{"formula": "wurtzite GaN", "sg": "P6₃mc", "case": "Ca–H defect pair (Ca_Ga–Hᵢ), charge +1, spin 1/2, about C1 symmetry, nucleus: Ga with 4 N at 1.93 to 1.95 Å, 4.69 Å from the atom with the most spin", "xc": "r2SCAN on HSE06 geometries", "remark": "the isotropic part lacks core polarization; in a test radical the isotropic part was over 25% off the all-electron value", "isotropic ⁶⁹Ga hyperfine coupling a [MHz]": -23.9, "axial ⁶⁹Ga hyperfine coupling b (A∥ = a + 2b) [MHz]": 3.08}
{"formula": "monoclinic Ga₂O₃", "case": "Be–Sn defect pair (Be_Ga–Sn_Ga), charge +1, spin 1/2, on the Ga site with 4 O at a mean 1.84 Å and the Ga site with 6 O at a mean 2.00 Å, about Cs symmetry, nucleus: Ga with 4 O at 1.83 to 1.88 Å, 4.39 Å from the atom with the most spin", "xc": "r2SCAN on HSE06 geometries", "remark": "the isotropic part lacks core polarization; in a test radical the isotropic part was over 25% off the all-electron value", "isotropic ⁶⁹Ga hyperfine coupling a [MHz]": -3.27, "axial ⁶⁹Ga hyperfine coupling b (A∥ = a + 2b) [MHz]": 0.20}